[PBEsol, for the best-conducting or the mean polarisation] LiMoO3 (lithium molybdenum oxide) (R3c), wavelength: 633, thickness: 10: energy of the lowest-lying plasmon mode for the most conducting or the mean polarization = 2.13 eV
[r²SCAN+rVV10, for the best-conducting or the mean polarisation] K5CdAs2 (potassium cadmium arsenide) (P-3m1) (remark: above a zero of ε1 at 0.56 eV that is too damped to count): energy of the lowest-lying plasmon mode for the most conducting or the mean polarization = 7.12 eV
[r²SCAN, for the best-conducting or the mean polarisation] ThSi2-type BaGe2 (I41/amd) (remark: above a zero of ε1 at 0.59 eV that is too damped to count): energy of the lowest-lying plasmon mode for the most conducting or the mean polarization = 11.73 eV
[r²SCAN, for the best-conducting or the mean polarisation] Ni1 P1 S1 (P2_13): energy of the lowest-lying plasmon mode for the most conducting or the mean polarization = 22.15 eV